[rev-vdW-DF2//r²SCAN+rVV10] BCl₃/a-SiO₂ (2.1 OSiMe3 nm⁻², 2.1 OH nm⁻²), non-dissociative adsorption, θ = 0.69 nm⁻² (remark: not checked against measurements; distant slab atoms move, so it may depend on the cell's size; one small patch, and a learned potential made the glass; the surface is metastable, as it has a lower form; at best metastable, as a reacted form is lower in r2SCAN+rVV10): binding energy to the surface (negative if bound) = -0.56 eV
[ωB97M-V/SMD//B3LYP-D4 with no outer waters] aqueous species SnCl₄²⁻, distorted seesaw, singlet: Sn IAO atomic charge = 0.75 e, average Cl ligand charge (IAO) = -0.69 e
[ωB97M-V//ωB97X-D3(BJ)] gas-phase ion-pair formation e⁻ + SeHMe → SeH⁻ + CH3⁺ + e⁻ (remark: not checked against measurements): reaction threshold energy from thermochemistry at 0 K = 10.28 eV
[harmonic transition-state theory on RPBE//rev-vdW-DF2] surface reaction CCH₂OH* + O* ⟶ CCHOH* + OH* on the Ru(0001) slab: lg(kf/s⁻¹) at 200 °C, site-normalised, unit coverages = 1.1, lg(kf/s⁻¹) at 300 °C, site-normalised, unit coverages = 3.2, lg(kf/s⁻¹) at 400 °C, site-normalised, unit coverages = 4.7, log10 of the reverse rate coefficient in s⁻¹ per surface site at 300 °C, for unit coverages of the reacting species = 4.3
[rev-vdW-DF2] Zn(C₂H₅) on Mo(110) (remark: this method missed its lab check): formation energy, ΔE_form, using solid Zn, CH₄ gas and H₂ gas as references = 0.81 eV
[r²SCAN+rVV10] atomic Cl adsorbed on bare Ge(100), with buckled dimers (p(2×2)), coverage 0.78 per nm²: slab deformation energy = 0.59 eV, adsorbate-surface interaction energy relative to the deformed fragments = -4.01 eV, ΔEc,nl on adsorption (nonlocal dispersion term) = -0.10 eV, change in zero-point vibrational energy on adsorption = 0.03 eV, highest harmonic vibrational frequency of the adsorbate = 372 cm^-1
[LAK + Landauer transport] fcc Cu(111) / Os2Al3-type Os2Al3(110) junction, lower crystal first, 12:2 ratio of surface cells, max. strain 2.3%, 12° between close-packed directions of adjacent crystals (remark: the same calculation in r2SCAN missed its lab check on sharp joins of pure metals; an idealized interface): area-normalized resistance = 2.74 fΩ m², electron reflection coefficient R (mean), bottom Cu side incidence = 78.2 %, average reflection probability of electrons arriving from the overlying Os₂Al₃ = 55.5 %, Landauer conductance divided by cross-sectional area = 0.2435 ×10¹⁵ S/m²
[HSE06 on r²SCAN geometries] amorphous oxide with a metal composition of In:Ga:Zn = 1:2:1, O atom (bonded to 1 Ga and 3 Zn at 1.90 to 2.10 Å), quenched sample no. 2, free of defects (remark: such values missed their lab check; a learned potential made the glass): electric quadrupole coupling constant C_Q of the O-17 nucleus = 2.36 MHz
[HSE06 + Boltzmann transport with a constant mean free path] Li₂AgSn₂ in I4₁/amd, No. 141, r2SCAN-optimized geometry (remark: the same calculation in r2SCAN missed its lab check): initial slope dρ_H/dB of the ordinary Hall resistivity for B ∥ a at 295 K (negative if electron-like) = 8.50 ×10⁻¹⁰ m³/C, low-field ordinary RH (295 K, H ∥ c) = 5.19 ×10⁻¹⁰ m³/C, orientationally averaged weak-field ordinary Hall coefficient at 295 K = 7.39 ×10⁻¹⁰ m³/C
[LAK on r²SCAN geometries] In₂O₃ with an amorphous structure, O atom (bonded to 3 In at 2.09 to 2.25 Å), quenched sample no. 1, free of defects (remark: such values missed their lab check; a learned potential made the glass): electric quadrupole coupling constant C_Q of the O-17 nucleus = 4.64 MHz
[RPBE] adatom of silicon on the R3̄m-phase CaSi₂(101̄1) surface terminated by both Ca and Si atoms, most stable termination, unreconstructed (remark: not checked against measurements; uses lower magnetic states in which it wasn't relaxed; this ideal face wouldn't be stable in equilibrium): E_f^eff at 300 °C (relative to stoichiometric bulk) = -0.45 eV
[transition-state theory with Eckart tunneling on PBE0-D3(BJ)//ωB97X-D3(BJ)] RhH(acac)(OH) formation from Rh(acac) and H₂O via gas-phase oxidative addition, acac: acetylacetonate (remark: the same calculation in ωB97M-V missed its lab check on rates; a ground state's spin is unsure; needs a change of spin, so may be far slower; may be far slower at low pressure): base-10 logarithm of the bimolecular rate constant in cm³ molecule⁻¹ s⁻¹ for the singlet path at 100 °C in the high-pressure limit = -14.0, base-10 logarithm of the bimolecular rate constant in cm³ molecule⁻¹ s⁻¹ for the singlet path at 200 °C in the high-pressure limit = -14.0, base-10 logarithm of the bimolecular rate constant in cm³ molecule⁻¹ s⁻¹ for the singlet path at 300 °C in the high-pressure limit = -13.9, base-10 logarithm of the bimolecular rate constant in cm³ molecule⁻¹ s⁻¹ for the singlet path at 400 °C in the high-pressure limit = -13.9